Computed values

[r2SCAN+rVV10] RbF(100) [Fm-3m] on a BaSnO3(100) [Pm-3m] substrate: W_sep = 1.82 J m-2, shortest nearest-neighbour distance across the interface = 2.12 Å, interface dipole barrier = -2.14 eV